Formula  Symmetry  System  Theory  Remark  CBM effective mass [m_e]
orthorhombic Mg2MnGaN4 (magnesium manganese gallium nitride)  Pmn2_1  -  r2SCAN meta-GGA  -  0.97
orthorhombic Rb2NiSb2 (rubidium nickel antimonide)  Cmcm  -  PBEsol+U  -  0.27
cubic LuAlH6 (lutetium aluminum hydride)  Fm-3m  -  r2SCAN meta-GGA  -  0.69
orthorhombic InGaSSe  Pmn2_1  -  SCAN  -  0.23
HfNAt  Pmmn  sheet, 1 layer  rev-vdW-DF2  -  0.26
orthorhombic NaCu3ZrTe2S2  Cmm2  -  mBJ  -  1.04
monoclinic CoSeBr  C2/m  freestanding sheet, 3 monolayers  HISS  -  0.45
Cs2PdH2  Pnnm  -  r2SCAN meta-GGA  doubtful  0.95
ZrSe2  Pca21  -  WC  -  1.27
MgAc2O4  I4/mmm  -  r2SCAN meta-GGA  -  0.49
BaCdOS  P63mc  -  r2SCAN+D3(BJ)  -  0.27
monoclinic Na2ZnTiSSe3  Cm  -  HSE06 hybrid DFT  doubtful  0.81